Calculated properties

MgCd$_3$Zn$_2$O$_6$ (P3m1, #156)
functional: HSE06
calculated energy gap: 1.4 eV

Ca$_2$Zn$_3$La (P4/mmm, #123)
functional: HSE06
remark: doubtful: it includes the strain energy of another functional's geometry
ΔH$_f$: -0.2 eV atom⁻¹

Mg$_4$La$_2$ZnHg$_3$ (Amm2, #38)
functional: PET-OMat-S (machine-learned potential)
ΔH$_f$: -0.3 eV atom⁻¹

CoI$_3$ (R-3, #148), at 6 GPa
functional: r2SCAN+rVV10
calculated direct gap E$_g$,dir: 0.927 eV

BaFe$_2$PAs (I4mm, #107), +1.5% uniaxial strain along [100], other dimensions held
functional: PBEsol
DOS near E$_F$ (about ±0.2 eV): 0.566 states/eV per atom
strain energy E$_s$: 2.287 meV/atom
uniaxial stress σ (positive in tension): 2.725 GPa

lead metavanadate (C222, #21)
functional: r2SCAN
atomic volume: 15 A^3/atom

LiCdGaTe$_3$ (Cm, #8)
functional: PBEsol
bulk elastic modulus: 32 GPa

Ra2YBiO6 (C2/m)
functional: DSH
calculated energy gap: 4.9 eV

FeBiO$_4$ (Cmmm, #65)
functional: r2SCAN
atomic volume: 12 A^3/atom

MgZr2Ir3 (P4/mmm)
functional: r2SCAN+D3(BJ)-ATM
atomic volume: 17 A^3/atom

lutetium(III) selenide (R-3c, #167)
functional: HSE06
ΔH$_f$: -2.0 eV atom⁻¹

Ba$_2$YAgO$_4$ (P4/mmm, #123)
functional: r2SCAN
ΔH$_f$: -2.7 eV atom⁻¹

MgCdSeTe (R3m, #160), at 1 GPa
functional: MS0
calculated direct gap E$_g$,dir: 1.563 eV

GdSnAl$_3$ (I4mm, #107)
functional: PBEsol
wavenumber of the lowest-lying optical phonon at the Brillouin zone centre (negative if imaginary): 72.56 1/cm

Mg$_3$HgO$_4$ (Imm2, #44)
functional: PBEsol
m$_h$* (harmonic average over directions): 1.997 mₑ

Cd$_4$S$_2$SeTe (Cm, #8)
functional: AM05
remark: doubtful: it includes the strain energy of another functional's geometry
ΔH$_f$: -0.5 eV atom⁻¹